Simulation summary

Calculations on monoclinic SnSiS₂Te₂ (space group Pm, monoclinic) with SevenNet-0 (machine-learned potential) (remark: doubtful: it includes the strain energy of another functional's geometry) yield an E_form of -0.22 eV atom⁻¹.

With DFT (PBEsol), we obtain for TiMoN2 (space group P-6m2) an E_form of -1.16 eV atom⁻¹.

With PBE+D3(BJ), we obtain for zinc-blende ZnS (space group F-43m) (+0.5% uniaxial strain along [110]) a strain-induced change in total energy of 0.127 meV per atom and a tension-positive uniaxial stress of 0.456 GPa.

Calculations on orthorhombic PbSiCSn (space group Pmm2, orthorhombic) with rSCAN yield a density of states within about 0.2 eV of the Fermi energy of 0.269 states/eV per atom.

With DFT (PBE), we obtain for trigonal CoAlNi (space group P3m1, trigonal) a density of states within about 0.2 eV of the Fermi energy of 0.994 states/eV per atom, a ⟨v_F⟩ of 2.223 10⁵ m/s, a degree of spin polarisation around E_F of -37.70 % and a largest on-site spin moment of 1.253 Bohr magnetons.

With GLLB-SC, we obtain for rhombohedral MoSeTe (space group R3m, rhombohedral) (-1% biaxial strain in the (0001) plane) a computed minimum direct band gap of 1.573 eV.

With PBE+D3(BJ), we obtain for monoclinic BiNbBr₈ (space group C2/m, monoclinic) (+1.5% biaxial strain in the (001) plane) a strain-induced change in total energy of 1.203 meV per atom and a half-trace of the in-plane stress tensor (compression negative) of 0.438 GPa.

With DFT (PBE), we obtain for hexagonal Zr₅CuPb₃ (space group P6₃/mcm, hexagonal) (+1% biaxial strain in the (0001) plane, other dimensions held) an avg. NN distance r_NN of 2.882 angstrom, a minimum distance from Cu to its nearest neighbors of 2.726 angstrom and a maximum distance from Cu to its first-shell neighbors of 2.978 angstrom.

Calculations on cubic SiO₂ (silica) (space group Fd-3m, cubic) (+2.4% uniaxial strain along [111], other dimensions held) with DFT-LDA yield a strain-induced change in total energy of 7.468 meV per atom and a tension-positive uniaxial stress of 5.790 GPa.

With DFT (r2SCAN), we obtain for CaCoCO4 (space group Ccc2) a largest on-site spin moment of 2.510 Bohr magnetons.

Calculations on TaNb3P4 (space group P1) (C2 order) with HSEsol yield a computed E_g of 0.00 eV.

With DFT (r2SCAN), we obtain for hexagonal Pd₂CuPb (space group P-6m2, hexagonal) (at 4 GPa) (remark: doubtful) a c-axis lattice parameter of 16.27 angstrom.

Calculations on MnSe (space group P63/mmc) (at 16 GPa) with revPBE (remark: not the ground state) yield a total magnetic moment per atom of 1.16 Bohr magnetons per atom.

With MACE-MPA-0 (machine-learned potential), we obtain for tetragonal ScGaAlN₃ (space group I4mm, tetragonal) (+3% uniaxial strain along [110]) a mean atomic volume of 10.2 A^3/atom.

With DFT (PBE), we obtain for CuNbO3 (space group R-3c) (-3% uniaxial strain along [11-20], other dimensions held) an avg. NN distance r_NN of 1.965 angstrom, a minimum distance from O to its nearest neighbors of 1.957 angstrom and a maximum distance from O to its first-shell neighbors of 2.012 angstrom.

Calculations on tetragonal Pb₅SeTe₄ (space group I4/mmm, tetragonal) with HSEsol yield a computed E_g of 0.89 eV.